Calculated properties

We ran PBE0-D3(BJ)//ωB97X-D3(BJ) on the gas-phase dissociative electron attachment e⁻ + GaMe2(Me-amd) → GaMe(Me-amd)⁻ + CH3 (Me-amd: N,N'-dimethylacetamidinato) (remark: not checked against measurements) and found that its thermochemical threshold Eth(0 K) is 2.48 eV.